| Formula | Space group | Case | Theory | Remark | Result | experimental value |
|---|---|---|---|---|---|---|
| L12 Ni3Si | - | - | GFN1-xTB (tight binding) | - | minimum optical phonon frequency ω_min at the Γ point (imaginary modes negative) -43.37 1/cm | - |
| 3R-InSe | - | +1% biaxial strain parallel to (0001) | DFT (LDA) | - | minimum optical phonon frequency ω_min at the Γ point (imaginary modes negative) 39.41 1/cm | - |
| LiGaSe2 | R3m | shear strain of +3.6% between the [1-100] and [0001] directions | DFT-PBE | - | minimum optical phonon frequency ω_min at the Γ point (imaginary modes negative) 52.49 1/cm | - |
| ordered Sn0.25Si0.75C | Amm2 | - | GFN1-xTB (tight binding) | - | minimum optical phonon frequency ω_min at the Γ point (imaginary modes negative) 139.9 1/cm | - |
| ordered AlSb0.25As0.75 | P-43m | - | DFT-PBEsol | - | minimum optical phonon frequency ω_min at the Γ point (imaginary modes negative) 77.66 1/cm | - |
| InGaSTe2 | - | 2D form, fixed InSbSTe2 cell | DFT-PBEsol | - | minimum optical phonon frequency ω_min at the Γ point (imaginary modes negative) -72.21 1/cm | - |
| GeSc2Se2Te2 | Imm2 | - | SevenNet-l3i5 (machine-learned potential) | - | minimum optical phonon frequency ω_min at the Γ point (imaginary modes negative) -95.54 1/cm | - |
| W7Ta | P-4m2 | - | GFN1-xTB (tight binding) | - | minimum optical phonon frequency ω_min at the Γ point (imaginary modes negative) 28.25 1/cm | - |
| MgIn2Se4 | I-42d | - | PBE+D3(BJ) | - | minimum optical phonon frequency ω_min at the Γ point (imaginary modes negative) -30.85 1/cm | - |
| Li2HgGeO4 | C222_1 | - | DFT-PBEsol | - | minimum optical phonon frequency ω_min at the Γ point (imaginary modes negative) 22.13 1/cm | - |
| B2NP | R3m | - | PET-MAD-S 1.6 (machine-learned potential) | - | minimum optical phonon frequency ω_min at the Γ point (imaginary modes negative) 309.3 1/cm | - |
| MoSn3S7Te | R3m | - | SevenNet-0 (machine-learned potential) | - | minimum optical phonon frequency ω_min at the Γ point (imaginary modes negative) 42.31 1/cm | - |
| ordered In0.75Ga0.25Se0.75S0.25 | P3m1 | - | PET-OMat-S+D3(BJ) (machine-learned potential) | - | minimum optical phonon frequency ω_min at the Γ point (imaginary modes negative) 18.21 1/cm | - |
| W3Al | Pm-3n | - | DFT-r2SCAN | - | minimum optical phonon frequency ω_min at the Γ point (imaginary modes negative) 129.4 1/cm | - |
| Sb2S3 | - | 2D form, under an in-plane biaxial strain of +1% | PW91 | - | minimum optical phonon frequency ω_min at the Γ point (imaginary modes negative) 49.25 1/cm | - |
| Cu2SnBi | P-6m2 | - | MACE-MPA-0 (machine-learned potential) | - | minimum optical phonon frequency ω_min at the Γ point (imaginary modes negative) 72.35 1/cm | - |
| H2ZnO2 | - | 2D form, under an in-plane biaxial strain of +0.5% | PET-OMat-S (machine-learned potential) | - | minimum optical phonon frequency ω_min at the Γ point (imaginary modes negative) 205.3 1/cm | - |
| ordered W0.5Mo0.5SeTe | P3m1 | -2.4% uniaxial deformation along [1-100] | optB88-vdW | - | minimum optical phonon frequency ω_min at the Γ point (imaginary modes negative) 20.33 1/cm | - |
| Ca2ScTaO6 | I4/m | - | PET-OMat-S (machine-learned potential) | - | minimum optical phonon frequency ω_min at the Γ point (imaginary modes negative) -148.1 1/cm | - |
| ordered PbSe0.5Te0.5 | R-3m | -1% biaxial strain parallel to (0001) | GFN1-xTB (tight binding) | - | minimum optical phonon frequency ω_min at the Γ point (imaginary modes negative) -45.54 1/cm | - |
| zincblende BN | - | +1.2% uniaxial deformation along [110] | DFT-r2SCAN | - | minimum optical phonon frequency ω_min at the Γ point (imaginary modes negative) 1011 1/cm; one-third of the trace of the high-frequency dielectric tensor 4.469 | unstrained BN (zincblende, F-43m): electronic permittivity 4.5 |
| Rb4GaVF12 | P-3m1 | - | PET-MAD-S 1.6 (machine-learned potential) | - | minimum optical phonon frequency ω_min at the Γ point (imaginary modes negative) 45.57 1/cm | - |
| spinel ZnCr2O4 | - | -1.2% biaxial strain parallel to (001) | MACE-MPA-0 (machine-learned potential) | not the ground state | minimum optical phonon frequency ω_min at the Γ point (imaginary modes negative) 154.0 1/cm | - |
| cubic Laves phase CaRh2 | - | - | DFT-PBE | - | minimum optical phonon frequency ω_min at the Γ point (imaginary modes negative) 90.04 1/cm | - |
| 1T-PtSe2 | - | -1% uniaxial deformation along [0001] | rev-vdW-DF2 | - | minimum optical phonon frequency ω_min at the Γ point (imaginary modes negative) 162.1 1/cm | - |
| Hf2ZrC2N | I4mm | - | PET-MAD-S 1.6 (machine-learned potential) | - | minimum optical phonon frequency ω_min at the Γ point (imaginary modes negative) 114.8 1/cm | - |
| Hf2ZrSe6 | P-3m1 | +1.6% biaxial strain in the (0001) plane, other dimensions held | PBE+D3(BJ) | - | minimum optical phonon frequency ω_min at the Γ point (imaginary modes negative) 19.69 1/cm | - |
| CdSe | Fm-3m | +1.2% uniaxial deformation along [111] | PET-OMat-S (machine-learned potential) | - | minimum optical phonon frequency ω_min at the Γ point (imaginary modes negative) 76.62 1/cm | - |
| TiPdSi2 | Pmmm | - | DFT-PBEsol | - | minimum optical phonon frequency ω_min at the Γ point (imaginary modes negative) 91.35 1/cm | - |
| Pt2LaZn | P4/mmm | - | PW91 | - | minimum optical phonon frequency ω_min at the Γ point (imaginary modes negative) 58.66 1/cm | - |
| ordered Hf0.25Zr0.5Ti0.25Si | Pmm2 | - | PET-OMat-S (machine-learned potential) | - | minimum optical phonon frequency ω_min at the Γ point (imaginary modes negative) -80.65 1/cm | - |
| PbI2 | - | 2D form | DFT (LDA) | - | minimum optical phonon frequency ω_min at the Γ point (imaginary modes negative) 69.01 1/cm | - |